Simulation summary

## Pm-3m NiAl(110) on top of R3m BaTiO3(11-20)
r2SCAN+rVV10 results
d_min (film–substrate): 1.81 Å
interfacial dipole: 1.31 eV

## Pm-3m HoHg(110) on top of C2/m AlNbO4(110)
r2SCAN+rVV10 results
remark: this method failed a lab check: work of separation
separation work: 1.94 J/m²

## R-3m RbErO2(10-14) on R3m GeTe(11-20)
r2SCAN+rVV10 with HSE06 band edges results
remark: 4f levels left out
valence band offset (RbErO2 relative to GeTe): -2.19 eV

## Fm-3m TiN(100) on F-43m ScNiBi(110)
r2SCAN+rVV10 with HSE06 band edges results
remark: this method failed a lab check: a barrier's change between two metals on one substrate
Ec − EF at the interface: 0.349 eV
EF − Ev at the interface: -0.145 eV